| Crystal | Symmetry | Functional | Calculated minimum direct energy gap [eV] |
|---|---|---|---|
| ordered Hf0.5Zr0.5SnS4 | No. 10 | HSE06+D3 | 1.686 |